Computed values

[r²SCAN+rVV10] hydroxylated (101) face of α-cristobalite (SiO2) bearing 4.9 Q³ silanols per nm², etch step (*O)3SiF + HF(g) → (*O)2SiF2 + *OH (HF breaking the Si-O back bond; biaxially strained by +2%), 1.70 nm² cell (remark: charges from the smooth valence density): net atomic charge of the reacting Si in the TS from Bader analysis = 3.27 e, net atomic charge of the reacting O in the TS from Bader analysis = -1.55 e, net atomic charge of the reacting F in the TS from Bader analysis = -0.79 e, net atomic charge of the reacting H in the TS from Bader analysis = 0.70 e